crystal & space group & case & measured & method & result \\
\hline
WTe2 & - & sheet, ε_biax = +2% in plane & - & HSEsol & calculated band gap 1.39 eV \\
ordered CdS0.25Se0.25Te0.5 & C2/m, #12 & - & - & DFT-LDA & formation energy -0.36 eV/atom \\
ordered GeS0.5Se0.5 & R-3m, #166 & - & - & GGA-PBE & volume 21.4 Å³/atom \\
AgBiS2 & R-3m & - & AgBiS2 (phase not stated): formation enthalpy = -118.6 kJ/mol (298 K, EMF) & MACE-MPA-0 (machine-learned potential) & formation energy -0.25 eV/atom \\